DFT results

orthorhombic Y2Rh3AuHg2 (space group #47), (010) surface
functional: r²SCAN+rVV10
surface energy: 1.64 J/m2

CaMn3Pt2 (space group P6/mmm)
functional: r2SCAN
maximum local magnetic moment: 3.97 Bohr magnetons
magnetization: 0.00 T
magnitude of the spin polarisation P at the Fermi energy: 0.00 %
energy by which FM order is favored over the best competing order: -137 meV per magnetic atom

triclinic ZnPdV2O6 (space group #1)
functional: r²SCAN+U
remark: the magnetic order is undecided
net magnetic moment μ: 0.09 μB/atom

trigonal CoCuGa3 (space group #156)
functional: r2SCAN
average volume per atom: 14.0 A^3/atom